Simulation summary

Compound, Symmetry, Case, Method, Remark, Result
electron-induced dipolar dissociation of gaseous GeF(OH)3 into GeF(OH)2⁺ and OH⁻, -, -, B2GP-PLYP-D3(BJ)//ωB97X-D3(BJ), not checked against measurements, thermochemical threshold energy at 0 K 11.09 eV
c-CCH(O)CH2CH2CCHCH2CH/Ru(0001), -, -, optB88-vdW//rev-vdW-DF2, the same calculation in rev-vdW-DF2 missed its lab check, "formation energy (against H2O(g), CH4(g) and H2(g)) 7.15 eV"
SiO2 on Si(001) (model 2), -, Si atom (bonded to 3 O at 1.61 to 1.65 Å and 1 Si at 2.56 Å; 1.3 Å from the defect's centre; 1.5 Å into the amorphous SiO2 from the interface) at an O vacancy (charge 0; 0.2 Å into the amorphous SiO2 from the interface) in a stack, hybrid DFT (HSE06), one small model of the interface, intrinsic-atomic-orbital (IAO) charge of Si (ground state) 1.48 e
B2 AlIr, -, r²SCAN geometry, r²SCAN+SOC + Boltzmann transport with a constant mean free path, the same calculation in r2SCAN missed its lab check; the mean Hall coefficient's sign depends on the scattering that is assumed, ordinary weak-field Hall coefficient at 295 K (negative if electron-like) -3.16 ×10⁻¹⁰ m³/C
tetragonal HfSiO4, "I41/amd, tetragonal", "Al-on-Si substitution (AlSi), charge -1, atom: Si with 4 O at 1.62 to 1.63 Å, 3.6 Å from the defect", DFT (r2SCAN), -, Bader charge of Si (ground state) 3.19 e; change in the Bader charge of Si (from the perfect crystal) 0.00 e
pair of neutral Sr and Y atoms in vacuum, -, putative electronic ground state, scalar-relativistic r²SCAN, -, highest occupied orbital energy (0.3 Å apart) -4.11 eV; highest occupied orbital energy (0.35 Å apart) -3.80 eV; highest occupied orbital energy (0.4 Å apart) -4.11 eV; highest occupied orbital energy (0.45 Å apart) -4.70 eV; highest occupied orbital energy (0.5 Å apart) -4.79 eV; highest occupied orbital energy (0.6 Å apart) -4.15 eV
gaseous NiCl2(C2H4), -, name: dichloro(ethylene)nickel, PBE0-D3(BJ)//ωB97X-D3(BJ), "the singlet is spin-contaminated, so the true gap may differ much", electronic energy of the singlet relative to the triplet 0.37 eV
cubic ZrN (zirconium nitride), "Fm-3m, cubic", interstitial Ta (Ta_i) diffusion, PBEsol on r²SCAN geometries, not checked against measurements, migration barrier (in all three dimensions) 1.10 eV; solution energy at the highest saddle (against bulk Ta) 11.91 eV
polar orthorhombic Hf0.5Zr0.5O2 (space group Pca2_1) with 12.5% of the cations replaced by La and 12.5% by Ta, -, "zero pressure, one Hf12Zr12La4Ta4O64 SQS", r²SCAN+rVV10, the polar phase is strongly distorted, density 8.138 g/cm³; effective polar phonon frequency 223 cm-1
Si-I, -, "Rh in an interstitial position (Rh_i), N↑ − N↓ equivalent to 2 μB at q = +1 and 1 μB at q = 0", DD-r²SCAN, -, transition level above valence band (+1/0) 0.18 eV; transition level below conduction band (+1/0) 0.97 eV
gaseous SiHFI, -, name: fluoroiodosilyl radical, ωB97X-D3(BJ), -, Hirshfeld charge on the Si atom 0.30 e; Hirshfeld charge on the H atom -0.05 e; Hirshfeld charge on the F atom -0.20 e; Hirshfeld charge on the I atom -0.06 e; Hirshfeld spin population on the Si atom 0.70; Hirshfeld spin population on the H atom 0.08
amorphous InGaZnO4 (cooled at 3 K/ps), -, "Ga atom (bonded to 5 O; 3.58 Å from the defect) at an O vacancy (charge 0; the missing O was bonded to 3 In; nearest metals In at 1.7 Å, In at 2.1 Å, In at 2.4 Å, Ga at 2.9 Å and Ga at 3.5 Å)", DFT (r2SCAN), not checked against measurements; a learned potential made the glass; with the core hole its sign may differ, initial-state Ga 1s binding-energy shift (relative to its element's mean in the defect-free film) 0.00 eV; initial-state Ga 1s binding-energy shift (relative to the same atom without the defect) 0.05 eV